First-principles data

r²SCAN gives an O vacancy with added NH near the interface of amorphous Al2O3 on amorphous InGaZnO4 (6.4 Å into the amorphous InGaZnO4 from interface 1) (remark: one site in one model; the defect moves or rebonds away from this site; a lower structure may be missing; the passivant doesn't stay bonded at the defect; includes a wider rearrangement of the stack; an unsure charge correction; its depth differs with its charge; not checked against measurements) an energy gain upon attaching a gas-phase NH radical (E$_F$ − E$_{VBM}$ = 0 in amorphous InGaZnO$_4$) of 4.32 eV and an E$_{bind}$ relative to a free NH radical (E$_F$ = E$_V$ + E$_g$/2 in amorphous InGaZnO$_4$, positive if exothermic) of 2.43 eV. r²SCAN+rVV10 gives SiH2(NEt2)2 adsorbed on bare GaAs(110) (coverage 0.55 per nm², intact) a Bader charge on the adsorbate (net, positive for electron loss) of 0.05 e and an adsorption-induced vacuum level shift of -0.87 eV. PBEsol gives an ordered alloy with Zn substituting for 1 of 16 Ge atoms in Ge in No. 227 (electrically neutral F-43m cell of Ge$_{15}$Zn, shear loading along [11-2] on (111), fully relaxed apart from the imposed shear) (remark: not checked against measurements; earlier instabilities weren't tested) a theoretical shear strength at the first true-stress peak of 4.32 GPa, a shear strain (engineering) at peak stress of 24.5 % and a relative change in theoretical shear strength compared with the undoped material of -8.8 %. PBEsol ΔSCF on HSE06 geometries predicts that an O atom (bonded to 2 Si at 1.59 to 1.66 Å with an angle of 152°; 3.5 Å from the defect's centre; 0.7 Å into the Si from the interface) at P on Si's site with added H (charge +2; 2.7 Å into the Si from the interface) in a stack of (001)Si/SiO$_2$ structure (remark: atoms' shifts narrowly missed their lab check; one small model of the interface) has a defect-induced shift in the O 1s binding energy of the same atom of 1.15 eV, an O 1s initial-state shift referenced to the same atom without the defect of 1.18 eV and a screening part of the defect-induced O 1s core-level shift (same atom, with vs. without the defect) of -0.03 eV. rev-vdW-DF2 predicts that solid Al2(tBu)4(CH5N2)2 (CH5N2 has SMILES CN[NH-]) (molecular crystal, SG P21/c, 4 f.u./primitive cell, hypothetical packing modeled on the Ga analog) has an average Al–C bond length of 2.025 Å, an average Al–N bond length of 1.997 Å, a shortest nonbonded H...H distance between molecules of 2.01 Å, a shortest intermolecular carbon–hydrogen contact distance of 2.82 Å and a shortest intermolecular nitrogen–hydrogen contact distance of 2.77 Å. rev-vdW-DF2 predicts that CHCHCH adsorbed on Si-terminated Mo5Si3(110) has a Bader charge on the adsorbate (net) of -1.66 e, an adsorption-induced work function change at a coverage of one adsorbate per 1.01 nm² of -0.41 eV and a largest harmonic frequency of the adsorbed species of 3058 cm-1. r²SCAN gives a Zn atom (with a share of the trapped electrons; neighbours O at 1.97, 2.02 and 2.18 Å; nearest metal Zn at 2.45 Å; 1.6 Å from the defect) at an O vacancy with one H 3.9 Å away (charge -1; as H on metal; the missing O was bonded to 1 Ga and 3 Zn; the metals nearest to the vacant site are Zn at 1.5 Å, Zn at 1.6 Å, Zn at 1.8 Å, Zn at 2.0 Å and Zn at 3.3 Å) in amorphous Ga-Zn oxide (Ga:Zn = 1:2) (remark: not checked against measurements; a learned potential made the glass; metals trap two of the electrons, and in HSE06 such forms are almost never as stable as charge +1; without the cell's charged background, about 0.2 eV higher per unit of positive charge; with the core hole its sign may differ) a ΔE$_B$(Zn 1s, initial state) with respect to the pristine-film Zn average of 0.90 eV and an initial-state ΔBE(Zn 1s) vs. the same atom without the defect of 1.06 eV. PBEsol on HSE06 geometries predicts that the zinc–zinc complex (Zn$_{\mathrm{Al}}$–Zn$_{\mathrm{Al}}$) in Al1 N1 (q = 0, S = 1, approx. Cs point group) (remark: not a gapped ground state in this method; sensitive to the k-mesh) has a combined contribution of all aluminum atoms to the net spin magnetisation of 0.05 electrons, a combined contribution of all nitrogen atoms to the net spin magnetisation of 1.81 electrons and a combined contribution of all zinc atoms to the net spin magnetisation of 0.14 electrons. HSE06 ΔSCF on r²SCAN geometries predicts that a Ga atom (neighbours O at 1.83, 1.87 and 1.87 Å; H at 1.69 Å; nearest metal Ga at 2.99 Å; 1.69 Å from the defect) at an O vacancy holding one H (charge +1; as H on metal; the missing O was bonded to 3 Ga; nearest metals Ga at 1.7 Å, Ga at 1.9 Å, Ga at 2.8 Å, Ga at 2.9 Å and Ga at 3.2 Å) in a-Ga$_2$O$_3$ (remark: not checked against measurements; a learned potential made the glass; without the cell's charged background, about 0.2 eV higher per unit of positive charge) has a Ga 2p core-level shift (CLS) from the mean Ga binding energy in the pristine film of 0.24 eV. r²SCAN+rVV10 predicts that the band of the Hf-Cl stretch of Cl bonded to Hf (one mode per cell) at the reacting site after the step O-H* + O-HfCl3* → (O)2HfCl2* + HCl (earlier: HfCl4 binds at O-H and loses Cl as HCl; one surface proton had also moved) on hydroxylated monoclinic HfO2(001), with 7.6 bridging OH per nm² (1.1 nm² cell) (remark: the product may have lower forms) has a bond length averaged over the stretching bonds of 2.359 Å and a Cartesian spring constant between the bonded atoms along the internuclear axis of 13.2 eV/Å². TASK on r²SCAN+rVV10 geometries predicts that 2H-phase MoS$_2$ (P63/mmc) with 12.5% substitution of Zr for Mo (dopant density 2.3×10²¹ cm⁻³) (layered bulk, neutral dopants in a periodic supercell, undoped r2SCAN+rVV10 lattice parameters, without SOC) (remark: not checked against measurements; one dopant per cell can't show mixed charge states) has a free-hole-to-acceptor ratio p/N$_A$ of 2. PBEsol on r²SCAN geometries gives Ta substituting for Ru in amorphous Ru$_{72}$B$_{28}$ (site-averaged) (remark: not checked against measurements; a learned potential made the glass) a substitution energy relative to bulk Ta and bulk Ru of -0.96 eV.